DFT results

According to r²SCAN, an Al<sub>2</sub>MgGeN<sub>4</sub>(100) slab in I-42m (6.8-Å-thick slab) has a surface energy per unit area of 3.83 J/m².
At the GGA-PBEsol level, neutral antisite vanadium on the hafnium sublattice in VHf<sub>2</sub>Ba<sub>3</sub>O<sub>9</sub> in P-3m1 (30-atom cell, μ<sub>i</sub> = μ<sub>i</sub>(pure element)) (remark: doubtful) shows a formation energy E<sub>f</sub> of 3.30 eV.
According to HSE12+SOC, a TlLi<sub>2</sub>AsS<sub>4</sub>(100) slab in I-42m (16.5-Å-thick slab) has a computed E<sub>gap</sub> of 2.76 eV.
According to mBEEF, the neutral strontium vacancy (8-fold site) in AlAu<sub>2</sub>Sr<sub>2</sub> in C2/m (supercell of 30 atoms) has an electronic density of states near the Fermi level (within about 0.4 eV) of 0.585 states/eV per atom.
At the PET-MAD-S 1.6 (machine-learned potential) level, a sulfur substitutional on phosphorus (site 2 of 2) in Hg<sub>2</sub>Ge<sub>2</sub>P<sub>3</sub>As in C2 (site fraction 1/12) shows a ΔE<sub>sub</sub> of -0.15 eV.
At the r²SCAN level, Zn<sub>2</sub>Sn<sub>4</sub>CdBeTe<sub>8</sub> in P-1 (remark: doubtful: it includes the strain energy of another functional's geometry) shows a ΔE<sub>mix</sub> vs. C2/m CdSn<sub>2</sub>ZnTe<sub>4</sub> and C2/m BeSn<sub>2</sub>ZnTe<sub>4</sub> of 6.788 meV atom⁻¹.
At the PBEsol+DMFT level, CoRh<sub>2</sub>Fe in I-4m2 shows a largest long-lived d-shell local moment in the paramagnetic state of 2.077 μ_B and a largest instantaneous d-electron local moment of 2.548 μ_B.
At the r²SCAN+SOC level, a Pb<sub>4</sub>MgS<sub>4</sub>Se(010) slab in C2/m (8.2-Å-thick slab) (remark: doubtful: it includes the strain energy of another functional's geometry) shows a surface energy per unit area of 0.27 J/m².
According to PET-MAD-S 1.6+D3(BJ) (machine-learned potential), a mercury substitutional on zinc in ZnCdGeO<sub>4</sub> in Imma (site fraction 1/4) has a ΔE<sub>sub</sub> of 3.19 eV.
At the r²SCAN level, C14 Laves phase Re<sub>2</sub>Tm shows an electronic density of states near the Fermi level (within about 0.4 eV) of 1.484 states/eV per atom, a spin polarization near the Fermi level of -58.52 % and a maximum spin magnetic moment on a single atom of 1.751 μ_B.
According to DD-RSH-CAM, a lead substitutional on yttrium (site 2 of 2) in SnMnY<sub>2</sub>O<sub>6</sub> in R3 (site fraction 1/8) has a computed width of the largest electronic gap close to E<sub>F</sub> of 3.482 eV, a computed energy gap between occupied and unoccupied states of 0.727 eV, a net spin magnetisation per cell of 21 μ_B and a maximum spin magnetic moment on a single atom of 4.481 μ_B.
At the HLE16 level, an indium substitutional on tin in Sn<sub>2</sub>CrBaF<sub>8</sub> in P-1 (site fraction 1/6) shows a net spin magnetisation per cell of 11 μ_B and a maximum spin magnetic moment on a single atom of 3.864 μ_B.
According to r²SCAN, a hafnium substitutional on scandium (6-fold site) in IrSc<sub>2</sub> in Fd-3m (site fraction 1/16) has an electronic density of states near the Fermi level (within about 0.4 eV) of 0.757 states/eV per atom.
At the r²SCAN level, Sn substituting for P (site 2 of 2) in Ga6P5As in P31m (1 in 15) shows a unit cell dimension a of 6.728 angstrom, a length of lattice vector c of 6.447 angstrom, a mean distance between the dopant and its 4 nearest neighbours of 2.549 angstrom and a volume change per atom of 2.033 %.
At the r²SCAN+D3(BJ) level, an AgAuZr<sub>6</sub>(100) slab in I4/mmm (11.2-Å-thick slab) (remark: doubtful: it includes the strain energy of another functional's geometry) shows a surface energy per unit area of 2.00 J/m².
At the r²SCAN level, In substituting for Nb in NbS in P3m1 (1 in 18) shows a unit cell dimension a of 3.311 angstrom, a length of lattice vector c of 3.356 angstrom, a mean distance between the dopant and its 6 nearest neighbours of 2.637 angstrom and a volume change per atom of 1.959 %.
According to MACE-MPA-0 (machine-learned potential), the neutral gallium vacancy (site 2 of 3) in Ga<sub>6</sub>Cu<sub>6</sub>Zr in C2/m (26-atom cell, μ<sub>i</sub> = μ<sub>i</sub>(pure element)) has a formation energy E<sub>f</sub> of 1.24 eV.
According to r²SCAN, a Pd<sub>2</sub>Sc<sub>2</sub>Ge<sub>3</sub>(010) slab in Cmcm (8.8-Å-thick slab) has a ⟨d<sub>NN</sub>⟩ of 2.579 angstrom, a slab thickness d between the centres of the outermost atoms of 6.853 angstrom and a minimum interatomic distance of 2.447 angstrom.
According to r²SCAN+rVV10, a neutral Cd-on-Po antisite in CdPo in F-43m (32-atom cell) (remark: doubtful: the moment doesn't fit the electron count, so bands are partly filled on this k-mesh) has a net spin magnetisation per cell of 0.593 μ_B and a maximum spin magnetic moment on a single atom of 0.061 μ_B.
At the PET-OMat-S+D3(BJ) (machine-learned potential) level, the neutral sulfur vacancy (site 1 of 2) in TeS in P2<sub>1</sub>2<sub>1</sub>2<sub>1</sub> (supercell size: 32 atoms, chemical potential limit: S-rich) shows a formation energy E<sub>f</sub> of 0.40 eV.
According to SevenNet-l3i5 (machine-learned potential), a Ga<sub>2</sub>CuAuLa(110) slab in P4/nmm (4.3-Å-thick slab) has a surface energy per unit area of 0.84 J/m².
At the BLYP level, Sn<sub>3</sub>RuCoZr<sub>3</sub> in P-62c (remark: doubtful: it includes the strain energy of another functional's geometry) shows an E<sub>f</sub> of -0.27 eV atom⁻¹.
At the BEEF-vdW level, a GaCoIrSc(110) slab in F-43m (10.7-Å-thick slab) (remark: doubtful: it includes the strain energy of another functional's geometry) shows a surface energy per unit area of 1.72 J/m².
At the r²SCAN+rVV10 level, Ge4Bi2TaNbO12 in P1 (remark: doubtful: it includes the strain energy of another functional's geometry) shows an E<sub>f</sub> of -1.76 eV atom⁻¹.